When the etch step (*Si)2(*SiCl)SiCl → the surface without it + SiCl2(g) (SiCl2 leaving, with its neighbour's Cl) on mono-Cl-terminated Si(100)-(2×1) (one Cl bonded to each dimer atom) (in-plane supercell area: 1.18 nm2) is calculated with rev-vdW-DF2//r2SCAN+rVV10 (remark: r2SCAN+rVV10 missed its lab check on barriers; for the first to leave a perfect terrace; other bonds change too), the overall activation energy with desorption included, taken as the largest climb from any state to a later one is 4.85 eV.
We ran r2SCAN+rVV10 on the ligand transfer F* + SiCl4 → Cl* + SiFCl3, which hands Cl to a top Al atom (originally bonded to 6 F; already with 1 Cl in place of as many F) on six-coordinate site of α-AlF3(01-12) (in-plane supercell area: 1.92 nm2) (remark: this method missed its lab check on barriers; the product has a lower form) and found that its overall activation energy with desorption included, taken as the largest climb from any state to a later one is 2.32 eV.
We ran r2SCAN+rVV10 on the etch step *RhCl + *Cl → RhCl2(g) (the Rh is an adatom, and takes Cl from the terrace) on Rh(111) at a terrace loading of 6.0 Cl/nm² (in-plane supercell area: 0.99 nm2) (remark: not checked against measurements; another form of the site takes a further ligand with no barrier; other bonds change too; r2SCAN+rVV10's magnetism here may be an artefact; the open-shell product is less sure) and found that its overall activation energy with desorption included, taken as the largest climb from any state to a later one is 4.01 eV.
We ran rev-vdW-DF2 on migration of the C atom deeper into W at its (110) surface (C areal density 1.8 nm⁻², from the energetically preferred site in the top 2.15 Å to that 2.15–4.3 Å below the surface) and found that its overall barrier height excluding zero-point energy is 2.51 eV, its barrier zero-point correction ΔZPE is -0.03 eV and its pre-exponential factor at 300 °C is 8.2e+12 s⁻¹.
We ran ωB97M-V//r2SCAN+rVV10 on the reaction O-Ru(EtCp)* + H2O + H2O → O-Ru(OH)* + EtCpH + H2O (co-reactant's ligand exchange; following O-H* + Ru(EtCp)(dmpd) → O-Ru(EtCp)* + Hdmpd; the grafted Ru is bonded to one O and one OH of the surface; dmpd = 2,4-dimethylpentadienyl) on hydroxylated (101) surface of α-cristobalite SiO2, 4.9 OH nm⁻², all single silanols (1.63 nm² simulation cell) (remark: r2SCAN+rVV10 missed its lab check on barriers; a lower path may exist; a spin crossing wasn't calculated; other bonds change too) and found that its overall reaction barrier, maximum energy rise from any state to a subsequent state, including product desorption is 4.02 eV.
We ran r2SCAN+rVV10 on the etch step *CoCl2 + *Cl → CoCl3(g) (the Co is an adatom, and takes Cl from the terrace) on Co(0001) with 1.2 Cl per nm² on its terrace (0.84 nm² cell) (remark: not checked against measurements; a higher saddle may lie on the way; the open-shell product is less sure; the saddle may be that of another motion) and found that its overall activation energy with desorption included, taken as the largest climb from any state to a later one is 4.48 eV.
We ran rev-vdW-DF2 on H diffusing outward at the Cu(110) surface (from the preferred subsurface site in the top 2.15 Å to the preferred adsorption site, at 1.8 H atoms per nm²) and found that its overall barrier height excluding zero-point energy is 0.36 eV, its barrier zero-point correction ΔZPE is 0.04 eV and its pre-exponential factor at 300 °C is 7.1e+12 s⁻¹.
We ran rev-vdW-DF2 on outward diffusion of C at the Al/Sc-terminated Al3Sc(111) surface (1.1 C atoms/nm², from its most stable site up to 2.15 Å deep to that on the surface) (remark: not checked against measurements) and found that its overall barrier height excluding zero-point energy is 1.20 eV, its barrier zero-point correction ΔZPE is -0.03 eV and its pre-exponential factor at 300 °C is 9e+12 s⁻¹.
We ran r2SCAN+rVV10 on the etch step *ReO + *O → ReO2(g) (the Re is an adatom, and takes O from the terrace) on Re(0001) at a terrace loading of 8.6 O/nm² (in-plane supercell area: 1.05 nm2) (remark: not checked against measurements; the open-shell product is less sure) and found that its overall activation energy with desorption included, taken as the largest climb from any state to a later one is 5.30 eV.
We ran HSE06-D3(BJ)//r2SCAN+rVV10 on the reaction B2H6(g) → BH3* + BH3(g) (dissociative adsorption; one BH3 stays on the Si atom) at the two atoms of one dimer (bare Si and bare As) on Si(001)-(2×1):H surface, apart from the reacting sites (2.36 nm² simulation cell) (remark: r2SCAN+rVV10 missed its lab check on barriers; the products lie above the transition state; the saddle may be that of another motion) and found that its overall reaction barrier, maximum energy rise from any state to a subsequent state, including product desorption is 1.51 eV.
When outward hopping of N atoms at the stepped (321) facet of Mo (from the preferred subsurface site in the top 2.15 Å to the preferred adsorption site, at 1.8 N atoms per nm²) is calculated with BEEF-vdW on rescaled rev-vdW-DF2 geometries, the overall barrier height excluding zero-point energy is 0.80 eV.
We ran BEEF-vdW on rescaled rev-vdW-DF2 geometries on H diffusing outward at the Pd(100) surface (from the preferred subsurface site in the top 2.15 Å to the preferred adsorption site, at 1.6 H atoms per nm²) and found that its overall barrier height excluding zero-point energy is 0.03 eV.